Simulation summary

Formula; Case; Theory; Remark; Result
H/Ru(0001) (1 ML, fcc hollow); "C atom (in C6H19N2Si, which has no bond to the surface; bonded to 3 H and N; C-N 1.46 Å) of reacted SiMe2(NMe2)2 (turned into C6H19N2Si (with H from the slab, with no bond to the surface)), coverage 0.99 per nm²"; r²SCAN+rVV10; other products may be lower; "shortest bond length C-H 1.09 Å; longest bond length C-H 1.10 Å; height above the adsorbate-free surface's top heavy atom 3.7 Å"
dehydrated a-SiO2 (strained, exposed Si sites, 1.4 free OH nm⁻²); "C atom (bonded to 2 H and 2 C; the lower in binding energy of 2 such) of intact adsorbed BuSH, coverage 0.69 per nm²"; r²SCAN+rVV10; "one small patch, and a learned potential made the glass; the surface is metastable, as it has a lower form"; "shortest bond length C-H 1.09 Å; longest bond length C-H 1.10 Å; shortest bond length C-C 1.52 Å; longest bond length C-C 1.53 Å; height above the adsorbate-free surface's top heavy atom 0.2 Å"
HfO2(-111) (monoclinic, hydroxylated, 2.3 terminal OH nm⁻² + 2.3 bridging OH nm⁻²); "C atom (bonded to 3 H and N; one of 3 alike) of intact adsorbed NMe3, coverage 0.76 per nm²"; r²SCAN+rVV10; -; "shortest bond length C-H 1.09 Å; longest bond length C-H 1.10 Å; bond length C-N 1.48 Å; height above the adsorbate-free surface's top heavy atom 1.1 Å"
Ir(111), with a quarter layer of O in fcc hollows (2×2); "C atom (bonded to 3 H and Si; C-Si 1.90 Å) of intact adsorbed SiMe4, coverage 0.98 per nm²"; r²SCAN+rVV10; -; "shortest bond length C-H 1.09 Å; longest bond length C-H 1.13 Å; height above the adsorbate-free surface's top heavy atom 1.4 Å"
p(2×1)-O/Mo(110) (0.5 ML, threefold hollow); C atom (bonded to 2 H and C, and to 3 Mo of the surface) of intact adsorbed C2H4, coverage 0.89 per nm²; r²SCAN+rVV10; a bond of the surface opens; "shortest bond length C-H 1.09 Å; longest bond length C-H 1.11 Å; bond length C-C 1.50 Å; shortest bond length C-Mo (to the surface) 2.40 Å; longest bond length C-Mo (to the surface) 2.55 Å; height above the adsorbate-free surface's top heavy atom 0.8 Å"
amorphous Al2O3 with 7.2 OH per nm²; "C atom (bonded to 3 H and Ga; one of 3 alike) of intact adsorbed GaMe3, coverage 0.90 per nm²"; r²SCAN+rVV10; "one small patch, and a learned potential made the glass; the surface is metastable, as it has a lower form; a bond of the surface opens"; "shortest bond length C-H 1.09 Å; longest bond length C-H 1.10 Å; bond length C-Ga 1.99 Å; height above the adsorbate-free surface's top heavy atom 1.8 Å"